## Ge2Si4V2W in C222, #21
PET-MAD-S 1.6 (machine-learned potential) results
lowest optical phonon at the zone centre (negative if imaginary): 154.2 cm⁻¹